Computed values

Calculations on 1T-PdSe2 (P-3m1) with SCAN+rVV10 yield an electronic density of states near the Fermi level (within about 0.4 eV) of 0.352 states/eV per atom.

Calculations on monoclinic Co12MoNbTa2 (C2) with DFT-LDA yield an electronic density of states near the Fermi level (within about 0.4 eV) of 1.023 states/eV per atom.

With GGA-PBEsol, we obtain for the neutral Cr vacancy in tetragonal CrPdPt2 (P4/mmm) (simulation box of 32 atoms) an electronic density of states near the Fermi level (within about 0.4 eV) of 1.191 states/eV per atom, a near-EF spin polarization of 47.98 %, a net μ_spin per cell of 16.57 Bohr magnetons and a maximum atom-resolved spin moment of 2.721 Bohr magnetons.

With GGA-PBEsol, we obtain for the neutral Sb vacancy (7-fold site) in hexagonal La3Sb5Zr (P63/mcm) (simulation box of 36 atoms) an electronic density of states near the Fermi level (within about 0.4 eV) of 0.356 states/eV per atom.

Calculations on Pd substituting for Ru (site 2 of 3) in Ru5NiAl6 (P4/mmm) (1 in 20) with GGA-PBEsol yield an electronic density of states near the Fermi level (within about 0.4 eV) of 0.608 states/eV per atom.

Calculations on Cd on the Mg site in tetragonal Ir2MgSc3 (P4/mmm) (1/4 substitution) with EV93 yield an electronic density of states near the Fermi level (within about 0.4 eV) of 0.536 states/eV per atom.

Calculations on Nb on the Ta site in cubic Ni3Ta (Pm-3n) (1/8 substitution) with r2SCAN+SOC yield an electronic density of states near the Fermi level (within about 0.4 eV) of 0.837 states/eV per atom.

Calculations on a neutral C interstitial in Ca2Pt4NiGe3 (P-4m2) (30-atom cell) with r²SCAN yield an electronic density of states near the Fermi level (within about 0.4 eV) of 0.520 states/eV per atom.

Calculations on Ba4CaAl5Sn (P-6m2) with r2SCAN+SOC yield an electronic density of states near the Fermi level (within about 0.4 eV) of 0.341 states/eV per atom.

With r2SCAN+rVV10, we obtain for the neutral Si vacancy (5-fold site) in tetragonal NiPt4Si3Sr2 (P-4m2) (simulation box of 30 atoms) an electronic density of states near the Fermi level (within about 0.4 eV) of 0.610 states/eV per atom.

Calculations on Bi on the Si site (site 8 of 8) in orthorhombic CGe3Si4 (Pmm2) (12.5% Bi doping) with HSE yield an electronic density of states near the Fermi level (within about 0.4 eV) of 0.170 states/eV per atom.

With HSE, we obtain for the (001) face of orthorhombic IrNb (Pmma) (t_film = 14.5 Å) an electronic density of states near the Fermi level (within about 0.4 eV) of 0.729 states/eV per atom.

With rev-vdW-DF2, we obtain for the neutral Nb vacancy (next to 4 Nb and 4 Ti) in cubic Nb3Ti (Fm-3m) (simulation box of 32 atoms) an electronic density of states near the Fermi level (within about 0.4 eV) of 1.531 states/eV per atom.

Calculations on the neutral Al vacancy in monoclinic Al2CuY (C2/m) (simulation box of 36 atoms) with r²SCAN yield an electronic density of states near the Fermi level (within about 0.4 eV) of 0.497 states/eV per atom.

With WC, we obtain for tetragonal GaNiZr4 (P4/mcc) an electronic density of states near the Fermi level (within about 0.4 eV) of 1.278 states/eV per atom.

With HSE, we obtain for neutral O in an interstitial position in tetragonal AuPSr (I-4m2) (simulation box of 30 atoms) an electronic density of states near the Fermi level (within about 0.4 eV) of 0.078 states/eV per atom.